First-principles data

## silicon, substitutional Mo dopant (MoSi), charge -1, spin 1/2, about D2d symmetry, nucleus: Si with 4 Si at 2.35 to 2.36 Å, 3.87 Å from the atom with the most spin, mean of 8 alike
HSE06 hybrid DFT results
remark: the isotropic part lacks core polarization
weakest principal silicon-29 hyperfine coupling: 1.00 MHz
middle principal silicon-29 HFC value by magnitude: 3.17 MHz
silicon-29 hyperfine interaction along the principal axis of strongest coupling: 3.21 MHz

## 4H-SiC (P63mc), N on C's site next to a vacancy of C, 4H polytype, charge 0, spin 1/2, on the hexagonal site of C and the quasi-cubic site of C, about Cs symmetry, nucleus: Si with 2 C at 2.01 Å and 3 Si at 2.37 to 2.63 Å, 2.63 Å from the atom with the most spin
HSE06 hybrid DFT results
remark: the isotropic part lacks core polarization
weakest principal silicon-29 hyperfine coupling: 70.2 MHz
middle principal silicon-29 HFC value by magnitude: 90.6 MHz
silicon-29 hyperfine interaction along the principal axis of strongest coupling: 99.8 MHz